Calculated properties

Ir(CH2CHCH2)2 adsorbed on Al/Ir-terminated IrAl(110) was studied in rev-vdW-DF2 (remark: a bond is so stretched that an adsorbate may be little more than its pieces; some starts fell apart, so it may be short-lived), where its longest Ir-C bond length within the adsorbate equals 2.19 Å.